r2SCAN+rVV10 predicts that the reaction MoO2Cl2 → MoO2Cl* + Cl* on Ge(100)-(2×1), with one H on each dimer atom (1.28 nm² cell) has a dTS(Mo–Ge) of the bond formed in the reaction of 2.83 Å, a dTS(Cl–Ge) of the bond formed in the reaction of 2.48 Å, a dTS(Mo–Cl) of the bond cleaved in the reaction of 2.56 Å and a lower bound on the imaginary frequency of the transition state of 137 cm^-1.